Calculated properties

| crystal | space group | case | functional | remark | surface energy [J/m2] |
|---|---|---|---|---|---|
| I₄MnSn(111) slab | C2/m, no. 12 | - | r2SCAN+rVV10 | - | 0.19 |
| scandium tellurate (Sc₂TeO₆) | P321, no. 150 | (011̄1) slab | r2SCAN meta-GGA | may be polar | 1.35 |
| Er₂Se₄Sr(100) slab | Pnma, no. 62 | - | r2SCAN+rVV10 | - | 0.68 |
| Cd5Te4S | Imm2 | (152) surface | r2SCAN+rVV10 | - | 0.39 |
| antipovite (Cu₅O₁₀P₂) | - | (111) slab | r2SCAN+U+rVV10 | - | 0.81 |
| Ge₆La₅(010) slab | Cmmm, no. 65 | - | r2SCAN meta-GGA | - | 0.70 |
| Ca₃Ge₄Ni₄(100) slab | Immm, no. 71 | nonmagnetic calculation | r2SCAN meta-GGA | - | 1.16 |
| CaHf3N4 | P63/mmc | (10-11) surface | DFT (PBEsol) | - | 2.06 |
| AgAlSc₂(001) slab | P4/mmm, no. 123 | - | r2SCAN meta-GGA | - | 1.42 |
| La32N31S | Pm-3m | (210) surface | r2SCAN meta-GGA | - | 0.84 |
| As₁₂Sn₃Sr₁₄(123̄2) slab | R3, no. 146 | - | r2SCAN meta-GGA | may be polar | 0.71 |
| pyrite-type CdS₂(210) slab | - | - | r2SCAN+rVV10 | - | 0.63 |
| ReIr | P-6m2 | (0001) surface | r2SCAN meta-GGA | - | 2.98 |
| ScHfRu2 | Fm-3m | (211) surface | r2SCAN+rVV10 | - | 2.85 |
| Bi₄Sb₂Zn₃(010) slab | P1̄, no. 2 | - | r2SCAN+rVV10 | - | 0.39 |
| Ga₄Sb₂SeSn(100) slab | I4̄, no. 82 | - | r2SCAN meta-GGA | - | 0.60 |